Computed values

crystal; symmetry; case; theory; remark; result
amorphous InGaZnO4 of low density (5.53 g/cm³); -; "O atom (neighbours Ga at 1.85 Å (which has 4 O), Ga at 1.86 Å (4 O), In at 2.21 Å (5 O); 2.96 Å from the defect) at an O vacancy holding one H (charge +1; as H on metal; the missing O was bonded to 2 In and 1 Ga; nearest metals Ga at 2.0 Å, In at 2.1 Å, In at 2.7 Å, Ga at 3.0 Å and Zn at 3.3 Å)"; r2SCAN meta-GGA; "not checked against measurements; a learned potential made the glass; without the cell's charged background, about 0.2 eV higher per unit of positive charge; with the core hole its sign may differ"; "initial-state chemical shift of the O 1s binding energy from its mean in the defect-free film 0.20 eV; ΔE_B(O 1s, initial state) with respect to the same site in the defect-free cell 0.46 eV"
F⁻ + C channel in DEA to gaseous CF; -; -; CCSD(T)//ωB97X-D3(BJ); not checked against measurements; thermodynamic energy threshold E_thr at 0 K 2.26 eV
diamond cubic Si; Fd-3m; interstitial C, charge +1, spin 1/2, about C2v symmetry, nucleus: Si with 4 Si at 2.29 to 2.36 Å, 3.39 Å from the atom with the most spin, mean of 2 alike; HSE06 hybrid DFT; the isotropic part lacks core polarization; "smallest-magnitude principal value of the ²⁹Si hyperfine tensor -26.5 MHz; middle principal silicon-29 HFC value by magnitude -27.1 MHz; largest-magnitude principal component of A(²⁹Si) -44.9 MHz"
thermal ALD of Mo on Mo(110) from Mo(CH2CHCH2)4, then O2, then H2; -; doses: 10 Pa for 2 s then 100 Pa for 10 s then 100 Pa for 10 s, with 5 s purges; a mean-field microkinetic model on rev-vdW-DF2 (worse than guessing on published processes); "this model missed its lab check; the precursor already loosens a ligand as it lands; the model has no sink for the precursor's carbon, so any that stays limits growth; saturation is unsure, as dense layers rebuild the surface; self-limited growth"; net per-cycle Mo growth at 400 °C 1.2 atoms/nm²
Mo2N; I41/amd; randomly placed N vacancies, 12.0 per 100 lattice sites, or 36% of the N sites, atoms at rest, averaged over directions; PBEsol + Kubo-Greenwood; "not checked against measurements; the perfect host distorts too; even the perfect host changes shape in PBEsol, so it may not keep this structure; a cell changed shape, which a film might not allow"; "residual resistivity ρ_0 79.2 micro-ohm cm; residual resistivity per unit defect concentration 6.6 μΩ cm per % of sites"
α-cristobalite SiO2(101) surface with 4.9 single silanol groups per nm²; -; "Cl atom (in Cl3HfMgO; bonded to Hf; accepting an H bond from O; one of 2 alike) of the adsorbed product of the step Mg-O-H* + HfCl4 → Mg-O-HfCl3* + HCl (earlier: MgCp2 binds at O-H and loses Cp as CpH, then H2O replaces the grafted group's Cp with OH, releasing CpH), coverage 0.61 per nm²"; r²SCAN ΔSCF on r²SCAN+rVV10 geometries; "its lab check passed, but had no case like this; the product may have lower forms"; chlorine 2p3/2 ionisation energy referred to the adsorbate-free surface's vacuum level after calibration against a single measured line 205.12 eV
dissociative electron ionisation of an isolated TaH2Cl molecule giving neutral TaH2, Cl⁺ and 2 outgoing electrons; -; -; ωB97M-V//ωB97X-D3(BJ); "not checked against measurements; a ground state's spin is unsure"; thermodynamic energy threshold E_thr at 0 K 18.26 eV
H-loss step CH3CCH* → CH3CC* + H* on the ScSi(010) slab (Sc/Si-terminated, bulk cell edges c < a < b); -; -; harmonic transition-state theory on rev-vdW-DF2; this method missed its lab check on barriers; "log10 of the rate constant of the forward reaction in s⁻¹ at 200 °C 6.9; log10 of the rate constant of the forward reaction in s⁻¹ at 300 °C 8.2; log10 of the rate constant of the forward reaction in s⁻¹ at 400 °C 9.1; 300 °C reverse rate constant per site at unit coverages, log10(k/s⁻¹) 6.1; log10 of the reactive uptake coefficient per gas-surface collision at T = 300 °C 0.0"
TiSi2; Cmcm; interstitial H, another low site, H next to 2 Si and 2 Ti, 1.56 Å from the nearest ideal Si site; r2SCAN meta-GGA; -; "closest H-Si contact 1.71 Å; closest H-Ti contact 1.91 Å"
tetragonal (P42/nmc) HfO2 with Zr on 50% of the cation sites, the dopants occupying adjacent cation planes in turn, normal to the c axis of the polar phase; -; stress-free, Hf16Zr16O64 cell; DFT (PBEsol); "the same calculation in r2SCAN+rVV10 missed its lab check; functionals disagree widely"; "tr(ε^S)/3 (static, relative) 63.8; smallest principal component of the clamped static dielectric tensor 18.8; intermediate principal static dielectric constant (strain-clamped) 84.3; highest principal static k value at fixed strain 88.2"
hydroxylated monoclinic HfO2(-111) surface (2.3 terminal OH/nm², 2.3 bridging OH/nm²); -; "surface O atom (bonded to 3 Hf, and to Ru of the adsorbate; 1.6 Å below the adsorbate-free surface's top heavy atom) beside the adsorbed product of the step O-H* + Ru(EtCp)(dmpd) → O-Ru(EtCp)* + Hdmpd (dmpd = 2,4-dimethylpentadienyl), coverage 0.76 per nm²"; r²SCAN on r²SCAN+rVV10 geometries; the product may have lower forms; "Bader atomic charge q(O) in the electronic ground state -1.27 e; Bader charge on O in the core-hole state, including the charge of the hole -0.80 e"
2H-MoS2; P63/mmc; N–N complex (N_S–N_S), 2H polytype, at the measured lattice, charge 0, atom: N with 1 N at 1.53 Å and 3 Mo at 2.03 Å, part of the defect; PBEsol ΔSCF on r²SCAN geometries; such values missed their lab check; N 1s core-level binding energy shift relative to substitutional N on the S site in charge state -1 2.52 eV
amorphous In-Ga-Zn oxide (In:Ga:Zn = 1:4:1); -; "In atom (neighbours O at 2.17, 2.19, 2.21, 2.29, 2.29 and 2.34 Å; nearest metal Ga at 3.18 Å; 2.3 Å from the defect) at an O vacancy holding one H (charge 0; as H on metal; the missing O was bonded to 1 In, 2 Ga and 1 Zn; nearest metals Ga at 1.8 Å, Zn at 2.1 Å, In at 2.3 Å, Ga at 2.5 Å and Ga at 3.5 Å)"; r2SCAN meta-GGA; "not checked against measurements; a learned potential made the glass; it may ionize in a larger cell; this method's Ga and In couplings were 30 to 70% too small in two measured radicals; the isotropic part lacks core polarization; this form is never the stable one in HSE06"; "a_iso(¹¹⁵In) 284 MHz; A_min(¹¹⁵In) (hyperfine principal value of smallest magnitude) 282 MHz; ¹¹⁵In hyperfine coupling tensor principal component (intermediate in magnitude) 282 MHz; principal value of A(¹¹⁵In) with the largest magnitude 287 MHz"
CH2(ads) on clean Co(0001); -; coverage 1.19 per nm², intact; vdW-DF2; the same calculation in r2SCAN+rVV10 missed its lab check; adsorption energy (negative if bound) -3.37 eV
bare TiN(100) slab; -; "bis(tert-butylimido)bis(dimethylamido)molybdenum adsorbed on a full inhibitor layer of bis(dimethylamino)dimethylsilane (bound by SiMe2(NMe2)2 → SiC4H12N* + C2H6N*; 1.1 per nm²), less one molecule per cell,, 1.78 nm² cell"; transition-state theory on optB88-vdW//r²SCAN+rVV10; "not checked against measurements; with estimated vibrations"; "Arrhenius activation energy E_a,des for desorption of the intact molecule, T = 250 °C 3.40 eV; 150 °C rate constant for desorption as the intact molecule, as log10(k/s⁻¹) -16.3; 250 °C rate constant for desorption as the intact molecule, as log10(k/s⁻¹) -8.5; 350 °C rate constant for desorption as the intact molecule, as log10(k/s⁻¹) -3.3"
beta-Ga2O3; C2/m; interstitial N, charge +1, spin 1, about Cs symmetry, nucleus: Ga with 4 O at 1.79 to 2.01 Å, 2.69 Å from the atom with the most spin; HSE06 hybrid DFT; the isotropic part lacks core polarization; "⁶⁹Ga A-tensor eigenvalue of least magnitude 20.5 MHz; intermediate-magnitude principal value of the ⁶⁹Ga hyperfine tensor 20.8 MHz; gallium-69 hyperfine parameter along the principal axis of strongest coupling 36.5 MHz"
Si0.5Ge0.5(100)-(2×1), with one F on each dimer atom; -; "etch step (*Ge)(*Si)SiF2 + H(g) → (*Si)SiHF2 + *Ge• (H• breaking the Si-Ge back bond, from the Si side; once the site has reacted with 1 F2), at a site where one Si atom starts bonded to F at 1.59, F at 1.59, Si at 2.34, Ge at 2.38 Å, 1.22 nm² cell"; r²SCAN+rVV10; "its electronic state is in doubt; one random arrangement of the alloy"; bond distance of the new Si–H bond in the final state 1.46 Å
the reaction IrF2* + H* → IrF* + HF* on Ir(211) precovered with 3.7 N per nm²; -; 1.09 nm² cell; harmonic transition-state theory on optB88-vdW//rev-vdW-DF2; the same calculation in rev-vdW-DF2 missed its lab check on clean surfaces' barriers; 300 °C reverse rate constant per site at unit coverages, log10(k/s⁻¹) 7.7
bare Ru(0001); -; "reaction HfI4 → HfI3* + I* at a full inhibitor layer of ethanol (bound by EtOH → C2H5O* + ½ H2; 5.7 per nm²), 1.57 nm² cell, gas at 10 Pa"; transition-state theory on rev-vdW-DF2//r²SCAN+rVV10; "not checked against measurements; from a constrained structure, not a true saddle; includes a rearrangement of the surface; other bonds change too; the inhibitors move aside, over an unknown barrier; the top may be a constrained point on the way into the layer; with estimated vibrations"; "Arrhenius activation energy at 250 °C, relative to the adsorbed state 1.27 eV; lg(k/s⁻¹) for the reaction starting from the adsorbed state, 250 °C 1.1; lg of the reactive collision probability at the surface at 250 °C -13.0"
amorphous multicomponent oxide with In, Ga and Zn cations in a mole ratio of 5:1:3; -; "O atom (neighbours Zn at 1.88 Å (which has 3 O), Zn at 2.05 Å (5 O), In at 2.07 Å (4 O); H at 2.26 Å; 2.26 Å from the defect) at an O vacancy holding one H (charge -1; as H on metal; the missing O was bonded to 1 Ga and 2 Zn; nearest metals In at 1.6 Å, In at 1.8 Å, Zn at 1.9 Å, Zn at 3.5 Å and In at 3.6 Å)"; LAK ΔSCF on r²SCAN geometries; "not checked against measurements; a learned potential made the glass; it may ionize in a larger cell; metals trap two of the electrons, and in HSE06 such forms are almost never as stable as charge +1; without the cell's charged background, about 0.2 eV higher per unit of positive charge"; E_B(O 1s) − ⟨E_B(O 1s, defect-free film)⟩ -1.54 eV
Ge4Se3S; P-1; Hf on Ge's site, an ordered alloy, on the 2i site with 1 S + 2 Se neighbours at a mean 2.53 Å; HSE06 hybrid DFT; -; "closest hafnium–sulfur distance, charge state +2 2.60 Å; Δr(Hf) from the lattice site, q = +2 0.72 Å; closest hafnium–sulfur distance, charge state +1 2.50 Å; Δr(Hf) from the lattice site, q = +1 0.46 Å; closest hafnium–sulfur distance, charge state 0 2.45 Å; Δr(Hf) from the lattice site, q = 0 0.67 Å"
Si dangling bond back-bonded to three O atoms near the interface of SiO2 on the polar (0001) and (000-1) faces of 4H-SiC; -; 4.6 Å into the amorphous SiO2 from interface 1, the Si face, (0001), of 4H-SiC against SiO2, total charge 0, reaction: Si-H + HCl → Si-Cl + H2; HISS; "one path at one site in one model; an end point may not be fully relaxed; the products have a lower arrangement; not checked against measurements"; "barrier height for the reverse reaction 2.45 eV; energy change of the reaction (products minus reactants) -0.63 eV"
polar o-phase (Pca21) ZrO2 (001) film with 6 layers of metal ions and vacuum on both sides; -; polar axis c, 1×2 cell, with 1 × (F⁻ added on the positive face and O replaced by F on the negative face) per 53 Å² cell; r²SCAN+rVV10; not checked against measurements; "mean cation Bader charge Q_B in cation layer 1 from the positively polarised surface 2.62 e; mean cation Bader charge Q_B in cation layer 2 from the positively polarised surface 2.67 e; mean cation Bader charge Q_B in cation layer 3 from the positively polarised surface 2.67 e; mean cation Bader charge Q_B in cation layer 4 from the positively polarised surface 2.68 e; mean cation Bader charge Q_B in cation layer 5 from the positively polarised surface 2.68 e; mean cation Bader charge Q_B in cation layer 6 from the positively polarised surface 2.61 e"
cubic RuSi; Pm-3m; V_Ru–B complex, B next to 2 Si and 4 Ru, host Si displaced off the lattice sites; r2SCAN meta-GGA; -; "B vibrational energy ħω (lowest of three modes, frozen host lattice) 75 meV; intermediate ħω of the three localized B modes in a rigid host lattice 77 meV; highest B vibrational frequency ħω in the rigid-lattice approximation 99 meV"